[r²SCAN] rhombohedral Bi2Te3 (R-3m), +2.4% uniaxial strain along [0001], other dimensions held: electron effective mass = 0.13 electron masses; vs experimental value: unstrained Bi2Te3 (tetradymite, R-3m): electron mass = 0.58 m_e (density-of-states)
[rev-vdW-DF2] orthorhombic AlInS2Se (Cmc2_1, #36), +1.5% biaxial strain in the (010) plane: volume = 23.9 Å³ per atom